First-principles data

[PBE0-D3(BJ)//ωB97X-D3(BJ)] the gas-phase dissociation Ti(SiMe3)(OMe)3 → Ti(OMe)3 + SiMe3 (remark: not checked against measurements): BDE(0 K) = 1.95 eV
[r2SCAN on r2SCAN+rVV10 geometries] hydroxylated (0001) surface of wurtzite ZnO with 5.6 bridging OH groups per nm², C atom (in C2H3O2; bonded to 2 O and C) of the adsorbed product of the step OH* + AcOH → OAc* + H2O, 0.92 nm⁻² coverage (remark: the slab has an unscreened polarization field; the product may have lower forms; less sure, as electrons probably drifted into a level that the hole pulls down): Bader atomic charge q(C) in the core-hole final state, hole charge counted = 0.48 e, Bader electron gain ΔN of the adsorbate in response to core ionization (overestimates the transferred charge) = 0.28
[r2SCAN] molybdenum mononitride (Pnma, No. 62), Cd diffusion via vacancies, replacing molybdenum, paired with a molybdenum vacancy, axes b < c < a, rich limits from the pure elements or spontaneous vacancy formation, competing compounds not considered (remark: this method missed its lab check; the perfect host can distort, which makes this less sure; a structure wasn't relaxed in its final electronic state; diffusion in real samples may be far faster): activation energy of diffusion with equilibrium vacancies, Mo-rich = 3.36 eV, activation energy of diffusion with equilibrium vacancies, N-rich = 2.33 eV
[r2SCAN] amorphous indium-zinc oxide (1:3 In:Zn), Zn atom (bonded to 4 O; 2.12 Å from the defect) at an O vacancy (charge 0; the missing O was bonded to 4 Zn; nearest metals Zn at 1.6 Å, Zn at 1.8 Å, Zn at 1.9 Å, Zn at 2.1 Å and Zn at 3.5 Å) (remark: such values missed their lab check; a learned potential made the glass): ⁶⁷Zn NMR quadrupolar coupling parameter C_Q = 19.4 MHz, electric field gradient asymmetry parameter = 0.62
[LDA] rock-salt MgO supercell with 2 of its 16 Mg atoms replaced by Cd, one quasi-random cell, stress-free, space group Fmmm, pseudocubic axes a ≤ b ≤ c, single domain at 0 K and fixed strain (remark: not checked against measurements; r2SCAN+rVV10 misses the rise in permittivity seen in real (Be,Mg)O films): effective dielectric constant along the c axis over a ±1 MV/cm field range = 11.7, induced polarisation along the c axis at 1 MV/cm = 0.95 μC/cm², stored energy density at 1 MV/cm along the c axis = 0.47 J/cm³
[PBEsol] Si(100)-(2×1), with one H on each dimer atom, band of the rock of CH3 bonded to C (mixed with the rock of CH2 bonded to two C; twist of CH2 bonded to two C; one mode per cell) at the reacting site after the step Si-H* + Ru(EtCp)(dmpd) → Si-Ru(EtCp)* + Hdmpd (dmpd = 2,4-dimethylpentadienyl), 1.2 nm² cell (remark: the product may have lower forms): harmonic vibrational frequency = 1040 1/cm
[r2SCAN with a full core hole] amorphous In-Ga-Zn oxide (In:Ga:Zn = 1:1:2), O atom (neighbours Zn at 1.91 Å (which has 4 O), Zn at 2.02 Å (4 O), Zn at 2.03 Å (4 O), In at 2.19 Å (5 O)), defect-free, quenched sample 8, 1 eV broadening, energy scale calibrated to ZnO's measured peak (remark: not checked against measurements; a learned potential made the glass): σ_peak (O K-edge absorption, 1st of 3 peaks) = 1.01 Mb, O K-edge absorption cross section at the 2nd of 3 peaks = 1.08 Mb, photoabsorption cross-section σ at the 3rd of 3 O K-edge peaks = 0.87 Mb
[r2SCAN] wurtzite aluminium nitride (P6_3mc, No. 186), Zn–H defect pair (Zn_Al–H_i), N↑ − N↓ equivalent to 0 μB at q = 0 and 1 μB at q = -1, higher-lying local minimum at q = 0 (remark: one charge is never the lowest (negative U); one vibration describes it poorly; from an extrapolated curve; such values missed their lab check): Huang–Rhys factor in charge state -1, starting from the geometry of charge state 0 = 99
[LC-ωPBE-D3(BJ)/SMD//B3LYP-D4] the aqueous cleavage of the Ge-Si bond of GeH2(SiH3)-SiH3 (a cluster model of SiGe) by HF, 4 further explicit waters, etchant at 1 mol/L, direct path with no adduct (remark: this method missed its lab check; ωB97M-V's barriers for Ge and SiGe are far above those from measured etch rates): free energy of activation ΔG_act (25 °C, max. rise from reactants or any prior minimum) = 180.2 kJ/mol, lg(k/s⁻¹) per bond from Eyring theory at 25 °C and c(etchant) = 1 mol/L = -18.8
[HSE06 on r2SCAN geometries] a-InGaZnO (In:Ga:Zn = 2:1:1), O atom (bonded to 1 In, 1 Ga and 1 Zn; 2.93 Å from the defect) at an O vacancy with one H 2.3 Å away (charge -1; as H on metal; the missing O was bonded to 1 In and 2 Ga; the metals nearest to the vacant site are Ga at 1.7 Å, In at 1.7 Å, Ga at 2.2 Å, Zn at 3.2 Å and In at 3.2 Å) (remark: such values missed their lab check; a learned potential made the glass; it may ionize in a larger cell; metals trap two of the electrons, and in HSE06 such forms are almost never as stable as charge +1): ¹⁷O quadrupole coupling constant (C_Q) = 6.22 MHz
[harmonic transition-state theory on r2SCAN+rVV10//rev-vdW-DF2] the reaction Al(C2H5)3* → Al(C2H5)2* + C2H5* on Al-terminated Al3Ti(110) precovered with 2.9 N(CH3)2 per nm², 1.4 nm² cell (remark: the same calculation in rev-vdW-DF2 missed its lab check on clean surfaces' barriers; it may split as it lands; may be too fast, as any rise to the separated fragments isn't counted): decadic logarithm of the forward rate coefficient in s⁻¹ at 200 °C = 8.0, decadic logarithm of the forward rate coefficient in s⁻¹ at 300 °C = 8.6, decadic logarithm of the forward rate coefficient in s⁻¹ at 400 °C = 8.9
[PBEsol] isolated Au adatom on Mo(100): shortest distance to an Mo atom at the transition state of the lowest-barrier hop = 2.63 Å, height h at the TS of the most favorable hop, above the top atom of the clean surface = 1.99 Å, Bader charge at the saddle point of the lowest-barrier hop = -0.58 e, absolute Hirshfeld spin moment of the adatom at the saddle point of the easiest hop = 0.00 Bohr magnetons
[r2SCAN+rVV10] polar orthorhombic (Pca21) HfO2 with Y on 6.25% of the cation sites and compensating vacancies on 1.56% of the O sites, with the dopants filling adjacent cation planes in turn, normal to the polar phase's b axis, variable-cell relaxation to zero stress, Hf30Y2O63 supercell: average low-frequency dielectric constant at constant strain = 21.3, εa at fixed strain (static, long axis) = 18.8, static dielectric constant along b at fixed strain = 22.4, εc at fixed strain (static, polar axis) = 22.7
[r2SCAN] tantalum nitride (Ta4N5) (I4/m, No. 87), one excess Hf atom, having replaced one Ta by kick-out, that Ta pushed off its site: q_Bader(Hf) = 2.27 e, atomic magnetic moment of hafnium = 0 Bohr magnetons, Ω_rel = 10.1 Å3, nearest Hf–N separation = 2.15 Å
[r2SCAN ΔSCF on r2SCAN+rVV10 geometries] (101) surface of α-cristobalite SiO2 with a single-silanol density of 4.9 nm⁻², C atom (in C4H10O2Sb; bonded to 3 H and C; one of 2 alike) of the adsorbed product of the step O-H* + Sb(OEt)3 → O-Sb(OEt)2* + EtOH, 0.61 nm⁻² coverage (remark: not checked against measurements; the product may have lower forms): initial-state part of the C 1s shift (relative to C bonded to 3 H and C in gaseous Sb(OEt)3) = 0.16 eV
[HSE06 ΔSCF on r2SCAN+rVV10 geometries] bare (110) face of GaAs, surface Ga atom (bonded to 3 As, and to N of the adsorbate; 0.1 Å below the adsorbate-free surface's top heavy atom) beside the adsorbed product of the step NH3 → NH2* + H* (NH3 dissociates at a bond to H), 0.74 nm⁻² coverage (remark: its lab check passed, but had no case like this; its calibration, in a metal, may not carry over; the product may have lower forms): binding energy Eb of the gallium 2p3/2 level with respect to the vacuum level of the surface without adsorbates (calibrated to one measured line) = 1121.54 eV
[r2SCAN] an N dangling bond (backed by three Si) with added F near the interface of Si3N4 on Si(111), 5.1 Å into the amorphous Si3N4 from interface 1 (remark: one site in one model; the site was built around H, so may be tight; a lower structure may be missing; not checked against measurements): energy of the passivation reaction with respect to free F2 molecules, for a Fermi level at the center of the Si bandgap (negative values exothermic) = 0.65 eV, reaction energy ΔE of defect + HF → passivated defect + 1/2 H2 (Fermi level at Si midgap, negative when exothermic) = 3.46 eV
[HSE06 on r2SCAN geometries] amorphous In-Ga-Zn oxide (In:Ga:Zn = 1:3:6), O atom (neighbours Ga at 1.80 Å (which has 4 O), Zn at 1.90 Å (4 O), Zn at 1.97 Å (5 O); 3.32 Å from the defect) at an O vacancy holding one H (charge +1; as H on metal; the missing O was bonded to 1 Ga and 3 Zn; nearest metals Zn at 1.6 Å, Ga at 2.3 Å, Zn at 2.5 Å, Ga at 3.0 Å and Zn at 3.2 Å) (remark: such values missed their lab check; a learned potential made the glass): ¹⁷O quadrupole coupling constant (C_Q) = 5.74 MHz, electric field gradient asymmetry parameter = 0.16
[HSE06 on r2SCAN+rVV10 geometries] Zn/Mo co-doped rocksalt GaN with 25% Zn and 8.33% Mo on the cation sites, no applied stress, one SQS realization with cell contents Ga32Zn12Mo4N48 (remark: not checked against measurements; an electronic state is unsure): valence band top measured from that of the wurtzite phase, using anion alignment = -0.73 eV, ΔEc relative to wurtzite (anion-aligned) = 0.28 eV
[LAK on r2SCAN geometries] amorphous indium-gallium oxide (1:2 In:Ga), O atom (bonded to 2 In and 2 Ga; 2.90 Å from the defect) at interstitial H (charge -1; as H on metal; nearest metals Ga at 1.7 Å, In at 1.9 Å, Ga at 3.1 Å, Ga at 3.2 Å and In at 3.2 Å) (remark: such values missed their lab check; a learned potential made the glass; usually not the lowest form at this charge; includes a lasting rearrangement of the glass): ¹⁷O quadrupole coupling constant (C_Q) = -2.75 MHz
[HSE06] MgO (Fm-3m), Re on Mg's site, net spin 1 μB at charge 0 and 0 μB at charge -1: ε(-/0) − Ev = 5.51 eV, Ec − ε(-/0) = 1.03 eV
[RPBE on rescaled r2SCAN geometries] trinickel silicide (Pm-3m, No. 221), interstitial I (I_i), I kicks out one Si and occupies its site, HI and H2 partial pressures of 1 bar each, neglecting compound formation (remark: not checked against measurements; the lowest interstitial has a host atom off its site, which may take a high barrier to reach; the whole cell distorts with the interstitial, so it may depend much on the cell's size; the small cell strains the interstitial, raising its energy): log₁₀ ceq (dissolved I atoms per host atom, T = 100 °C) = -102.5, log₁₀ ceq (dissolved I atoms per host atom, T = 400 °C) = -58.7, log₁₀ ceq (dissolved I atoms per host atom, T = 800 °C) = -38.2
[RPBE//r2SCAN+rVV10] tetragonal SrTiO3(001) with a SrO top layer, initially bare, after 7.4 HCl per nm² are adsorbed, simulation cell with a 1.21 nm² cross-section parallel to the surface (remark: a rebuilt layer, which a real surface needn't reach): change in the vacuum level from the unmodified surface, with potentials aligned deep in the slab = 2.89 eV
[r2SCAN ΔSCF on r2SCAN+rVV10 geometries] bare (100)-oriented germanium surface with asymmetric dimers in a primitive (2×2) pattern, C atom (bonded to 3 F and C) of intact adsorbed CF3COOH, 0.78 nm⁻² coverage (remark: not checked against measurements): ΔBE_initial-state(C 1s) vs. C bonded to 3 F and C in CF3COOH(g) = -0.90 eV
[r2SCAN with a full core hole] amorphous indium-gallium oxide (2:1 In:Ga), O atom (of a hydroxyl; neighbours In at 2.18 Å (which has 6 O), Ga at 2.24 Å (6 O), In at 2.25 Å (6 O); H at 0.979 Å; 0.98 Å from the defect) at interstitial H (charge +1; as a hydroxyl; nearest metals Ga at 2.6 Å, In at 2.7 Å, In at 2.8 Å, In at 2.8 Å and Ga at 3.1 Å), convolved with a 1 eV broadening function, energies calibrated on the observed peak of ZnO (remark: not checked against measurements; a learned potential made the glass): σ_peak (O K-edge absorption, 1st of 2 peaks) = 1.48 Mb, O K-edge absorption cross section at the 2nd of 2 peaks = 0.81 Mb
[BEEF-vdW on rescaled rev-vdW-DF2 geometries] substitutional Ag at the Si site 5.1 Å below the Si/Ti-terminated Ti5Si3(0001) surface (remark: the same calculation in rev-vdW-DF2 missed its lab check on pure metals): Ag-for-Si substitution energy vs. solid silver and silicon = 3.07 eV
[HSE06 ΔSCF on r2SCAN geometries] monoclinic HfO2 (P21/c), Sc on Hf's site next to interstitial H, charge 0, atom: Hf with 7 O at 2.04 to 2.24 Å, 2.7 Å from the defect (remark: such values missed their lab check, which had only other elements; the frozen core may make Hf's shifts 10 to 20% too large): binding-energy shift of the Hf 4f photoemission peak from its position in the defect-free material = 0.25 eV
[PBEsol on HSE06 geometries] α-aluminium oxide (R-3c, No. 167), interstitial Ru (Ru_i), charge +1, spin 1/2, about Ci symmetry, nucleus: Al with 6 O at 1.84 to 1.97 Å, 3.67 Å from the atom with the most spin, mean of 2 alike: atomic spin population (Voronoi partitioning) = 0.001 electrons
[LDA] scandium-doped TiO2 anatase with interstitial lithium (1 Sc in place of Ti and 1 Li_int in 16 formula units), zero-stress geometry, most favorable configuration found, SG Pmm2, directions from the ideal anatase cell, a ≤ b (remark: not checked against measurements): cell parameter a = 3.766 Å, unit-cell edge length b = 3.780 Å, lattice parameter c = 9.433 Å, V_cell/Z = 33.57 Å3
[DD-PBE0 on HSE06 geometries] monoclinic gallia, Fe–Hf defect pair (Fe_Ga–Hf_Ga), charge +1, spin 5/2, on the Ga site with 6 O at a mean 2.00 Å and the Ga site with 6 O at a mean 2.00 Å, about C1 symmetry, nucleus: O with 2 Ga at 1.84 Å and 1 Fe at 1.96 Å, 1.96 Å from the atom with the most spin: ¹⁷O A_iso = -15.6 MHz, ¹⁷O anisotropic HFCC A_aniso (A∥ = A_iso + 2A_aniso) = -1.85 MHz, CQ(¹⁷O) = 5.99 MHz, atomic spin population (Voronoi partitioning) = 0.110 electrons
[ωB97X-D3(BJ)] transition state of the gas-phase ligand exchange Ir(acac)(cod) + SiH(CH3)3 → IrH(cod) + Si(CH3)3(OC(CH3)(CHC(CH3)(O))), singlet path, step 2 of 2; acac: acetylacetonate, cod: 1,5-cyclooctadiene: Si–O distance (bond formed in the reaction) = 1.77 Å, Si-O Mayer bond order (bond formed by the reaction) = 0.70
[PBEsol on HSE06 geometries] baddeleyite (zirconium oxide), Ba replacing Zr (Ba_Zr), charge -1, spin 1/2, about C1 symmetry, nucleus: Zr with 7 O at 2.02 to 2.35 Å, 2.14 Å from the atom with the most spin (remark: this charge is never the stable one): ⁹¹Zr quadrupole coupling constant CQ = -26.0 MHz, atomic spin population (Voronoi partitioning) = 0.005 electrons